DFT results

Within HSE06, the Lu-Ti pair (Lu_Hf–Ti_Hf) in m-HfO₂ (charge +1, spin 1, about C1 symmetry, nucleus: O with 2 Hf at 2.00 to 2.13 Å and 1 Lu at 2.14 Å, 5.24 Å from the atom with the most spin) is found to have a PAW-sphere p spin population of the atom of 0.043 electrons.